Computed values

## Ag1 In1 Se2 (R3m), element: Ag
r2SCAN+rVV10, harmonic results
single-axis r.m.s. atomic displacement √⟨u²⟩ of Ag at T = 298 K (r2SCAN with van der Waals correction): 0.281 Å

## Ag1 I6 Ta1 (R$\bar{3}$), element: Ag
r2SCAN+rVV10, harmonic results
single-axis r.m.s. atomic displacement √⟨u²⟩ of Ag at T = 298 K (r2SCAN with van der Waals correction): 0.215 Å

## AgScSe2 (R3m), element: Ag
r2SCAN+rVV10, harmonic results
single-axis r.m.s. atomic displacement √⟨u²⟩ of Ag at T = 298 K (r2SCAN with van der Waals correction): 0.2 Å